Calculated properties

TASK gives rhombohedral Ni6SiGe (No. 166) (uniaxial [0001] strain of +1.5%) a N(E) within ~0.4 eV of E_F of 0.650 states/eV per atom.

DFT-LDA gives monoclinic Nb17O47 (No. 10) (in the W17O47 lattice) a N(E) within ~0.4 eV of E_F of 0.534 states/eV per atom.

DFT (PBEsol) predicts that orthorhombic BiIn2S4 (No. 74) (uniaxial [010] strain of +1.5%) (remark: doubtful: the average over energy may be far from the value at the Fermi level itself, and can even change the other way) has a N(E) within ~0.4 eV of E_F of 0.256 states/eV per atom.

r2SCAN meta-GGA predicts that Mg2Sc2Pd3Pt9 (Cm) (Cm order with 42% unlike pairs) has a N(E) within ~0.4 eV of E_F of 0.741 states/eV per atom and a relative energy vs. I4/mmm ordering of 0.364 meV/atom.

rev-vdW-DF2 gives monoclinic WNbS5 (No. 11) a N(E) within ~0.4 eV of E_F of 0.167 states/eV per atom.

rMS-RPBEl gives rhombohedral Pb2Si5C5Sn2 (No. 160) (in the Ge2Si5C5Sn2 lattice) a N(E) within ~0.4 eV of E_F of 0.236 states/eV per atom.

N12 gives cubic In5MgO8 (No. 216) a N(E) within ~0.4 eV of E_F of 0.082 states/eV per atom.

mBEEF predicts that rhombohedral Al3PtIrMo3 (No. 146) has a N(E) within ~0.4 eV of E_F of 0.785 states/eV per atom.

r2SCAN meta-GGA gives hexagonal Lu5Sb3S (No. 193) a N(E) within ~0.4 eV of E_F of 0.542 states/eV per atom.

r2SCAN meta-GGA gives orthorhombic VTi3O8 (No. 21) (-2.25% (100) biaxial strain, out-of-plane dimension fixed) (remark: doubtful: the cells may be in different spin or electronic states, so their differences needn't come from the stated change) a N(E) within ~0.4 eV of E_F of 0.231 states/eV per atom, a spin polarisation near the Fermi level of 97.99 %, a highest spin magnetic moment among all atomic sites of 0.929 Bohr magnetons and an energy relative to the unstrained structure of 22.34 meV/atom.

WC gives Mg2ScWO6 (R3) (R3 order with 100% unlike pairs) a N(E) within ~0.4 eV of E_F of 0.543 states/eV per atom.

DFT-LDA predicts that monoclinic Ge5Si4C3 (No. 6) (+1.8% [001]/[010] shear strain) has a N(E) within ~0.4 eV of E_F of 0.095 states/eV per atom.

DFT (PBEsol) gives rhombohedral Pd3Te8 (No. 148) (ε = +2.4% along [0001], all other strain components zero) a N(E) within ~0.4 eV of E_F of 0.519 states/eV per atom, an energy relative to the unstrained structure of 5.722 meV/atom and a longitudinal stress in uniaxial tension (+) or compression (−) of 2.897 GPa.

v2-sregTM gives tetragonal Ni2RuTi2Si5 (No. 107) (I4mm chemical order, 56% hetero-pairs) a N(E) within ~0.4 eV of E_F of 0.470 states/eV per atom.

DFT (PBEsol) predicts that trigonal Co8MoWTi2 (No. 156) (P = 3 GPa) has a N(E) within ~0.4 eV of E_F of 1.417 states/eV per atom, a spin polarisation near the Fermi level of -11.05 % and a highest spin magnetic moment among all atomic sites of 0.722 Bohr magnetons.

DFT (PBEsol) gives Ti3Se5 (C2/c) (+2.4% uniaxial strain along [010]) a N(E) within ~0.4 eV of E_F of 0.649 states/eV per atom, an energy relative to the unstrained structure of 3.272 meV/atom and a longitudinal stress in uniaxial tension (+) or compression (−) of 2.436 GPa.

HSE06 hybrid DFT predicts that Ti3C2Si MAX phase (+0.75% [11-20]/[0001] shear strain) has a N(E) within ~0.4 eV of E_F of 0.255 states/eV per atom.

HSE06 hybrid DFT predicts that triclinic AuPd3Lu (No. 1) (P1 chemical order, 39% hetero-pairs) has a N(E) within ~0.4 eV of E_F of 0.376 states/eV per atom.

r2SCAN meta-GGA gives rhombohedral Zr8SiC3 (No. 166) (P = 4 GPa) a N(E) within ~0.4 eV of E_F of 0.505 states/eV per atom.

rev-vdW-DF2 predicts that trigonal SnVTa2Se8 (No. 156) (uniaxial [11-20] strain of -3%) has a N(E) within ~0.4 eV of E_F of 0.522 states/eV per atom, a spin polarisation near the Fermi level of 23.52 %, a highest spin magnetic moment among all atomic sites of 1.189 Bohr magnetons, an energy relative to the unstrained structure of 7.377 meV/atom and a longitudinal stress in uniaxial tension (+) or compression (−) of -3.300 GPa.

DFT (PBEsol) gives SrIrIn (Pnma) a N(E) within ~0.4 eV of E_F of 0.461 states/eV per atom.

SOGGA11 predicts that Y4In2O (P21/m) (+2% biaxial strain in the (001) plane, other dimensions held) has a N(E) within ~0.4 eV of E_F of 0.577 states/eV per atom.

DFT (PBEsol) predicts that cubic Ga3ZnAu2 (No. 224) (remark: doubtful) has a N(E) within ~0.4 eV of E_F of 0.345 states/eV per atom.

r2SCAN+rVV10 predicts that rhombohedral Ru7Mo6 (No. 166) (in the Mo6Co7 lattice) has a N(E) within ~0.4 eV of E_F of 0.867 states/eV per atom.

r2SCAN+D3(BJ) predicts that trigonal Ta2Mo2S5Se3 (No. 156) (P = 3 GPa) has a N(E) within ~0.4 eV of E_F of 0.442 states/eV per atom.

DFT (PBEsol) predicts that Zr6GeSb2 (P-62m) (P-62m order with 42% unlike pairs) has a N(E) within ~0.4 eV of E_F of 0.615 states/eV per atom.

SCAN+rVV10 gives hexagonal Sc3GeN2 (No. 194) (P = 6 GPa) a N(E) within ~0.4 eV of E_F of 0.187 states/eV per atom.

vdW-DF-cx gives monoclinic Y3MgLi2S6 (No. 12) a N(E) within ~0.4 eV of E_F of 0.223 states/eV per atom.

r2SCAN-L predicts that orthorhombic Ir2MnTa (No. 47) (remark: not the ground state) has a N(E) within ~0.4 eV of E_F of 0.724 states/eV per atom and a highest spin magnetic moment among all atomic sites of 2.325 Bohr magnetons.

DFT-LDA gives trigonal PtCo6Ge4 (No. 156) ((0001) biaxial strain, ε = +3%) a N(E) within ~0.4 eV of E_F of 1.193 states/eV per atom, a spin polarisation near the Fermi level of -32.90 % and a highest spin magnetic moment among all atomic sites of 1.292 Bohr magnetons.

r2SCAN meta-GGA gives cubic Ir4CrV3Ta8 (No. 221) a N(E) within ~0.4 eV of E_F of 0.575 states/eV per atom.

r2SCAN meta-GGA gives RuCu3Al8 (C222) (+2.4% biaxial strain in the (010) plane) a N(E) within ~0.4 eV of E_F of 0.382 states/eV per atom and an avg. in-plane stress (+ = tension) of 3.160 GPa.